Computed values

DFT-PBE run on ordered Sn0.5Ge0.5 (R-3m) finished: V/N = 30.6 Å³ per atom
MACE-MPA-0 (machine-learned potential) run on ordered Cs1.5Rb1.5AuGe4 (Pmm2) finished: V/N = 36.2 Å³ per atom
DFT-PBE run on C1 Si4 Sn3 (Pm) finished: V/N = 23.4 Å³ per atom
PET-OMat-S (machine-learned potential) run on Co1 Ti3 (Pm-3m) finished: V/N = 15.2 Å³ per atom
MACE-MPA-0 (machine-learned potential) run on MnFe2Co (P4mm) finished: V/N = 11.7 Å³ per atom
MACE-MPA-0 (machine-learned potential) run on InGaAl2O6 (Cm) finished: V/N = 11.2 Å³ per atom
DFT-PBEsol run on Ba1 Lu2 Zr1 (P-6m2) finished: V/N = 30.2 Å³ per atom
EAM (force field) run on Fe1 Ni2 (I4/mmm) finished: V/N = 11.1 Å³ per atom